crystal	space group	system	theory	result
Sn7S2Se2Te3	C2/m	+1.5% uniaxial strain along [100]	GGA-PBEsol	longest distance from Sn to its first shell of neighbours 3.234 Å; mean transverse strain -0.244 %
Sn6H18F2N2Pd	C2/m	at 3 GPa	r2SCAN+rVV10	longest distance from Sn to its first shell of neighbours 1.712 Å; change in volume -21.09 %
SnPbCd2Br4I4	No. 2	-	r2SCAN+rVV10	longest distance from Sn to its first shell of neighbours 3.192 Å
Cu5Sn intermetallic	No. 65	at 4 GPa	r²SCAN	longest distance from Sn to its first shell of neighbours 2.677 Å; change in volume -2.683 %
Sr4Ag3Sn intermetallic	No. 25	+3% biaxial strain in the (001) plane	r²SCAN	longest distance from Sn to its first shell of neighbours 2.958 Å; strain normal to the (001) plane -2.668 %
SnC2O4	No. 15	-1% biaxial strain in the (001) plane	r2SCAN+rVV10	longest distance from Sn to its first shell of neighbours 2.378 Å; strain normal to the (001) plane 0.671 %
Sn2TiTe2Se4	No. 12	-1% biaxial strain in the (001) plane	r2SCAN+rVV10	longest distance from Sn to its first shell of neighbours 2.901 Å; strain normal to the (001) plane 1.584 %
ordered Sn0.75Ge0.25Te	No. 13	-3% uniaxial strain along [001]	r²SCAN	longest distance from Sn to its first shell of neighbours 3.383 Å; mean transverse strain 0.822 %
SnGe3Se3Te	Pm	-1.2% biaxial strain in the (001) plane	r2SCAN+rVV10	longest distance from Sn to its first shell of neighbours 2.901 Å; strain normal to the (001) plane 0.620 %
SnSeO5	No. 15	at 1.5 GPa	r²SCAN	longest distance from Sn to its first shell of neighbours 2.140 Å; change in volume -2.495 %
ordered Si0.5Ge0.375Sn0.125	No. 38	at 1 GPa	HSE06	longest distance from Sn to its first shell of neighbours 2.530 Å; change in volume -1.220 %
ordered Rh5Sn0.5Ge2.5	No. 6	+1.5% biaxial strain in the (001) plane	r²SCAN	longest distance from Sn to its first shell of neighbours 3.200 Å; strain normal to the (001) plane -1.716 %
calcium tin oxide (Ca2SnO4)	No. 55	-	HSE06	longest distance from Sn to its first shell of neighbours 2.140 Å
Ti3Sn	Cmcm	at 12 GPa	r²SCAN	longest distance from Sn to its first shell of neighbours 2.972 Å; change in volume -7.888 %
Sn3Pb3S2Te4	No. 6	-1% uniaxial strain along [100]	HSE06	longest distance from Sn to its first shell of neighbours 3.517 Å
ordered PbGe0.4Sn0.6	No. 44	-1% biaxial strain in the (010) plane	r²SCAN	longest distance from Sn to its first shell of neighbours 2.903 Å; strain normal to the (010) plane 0.903 %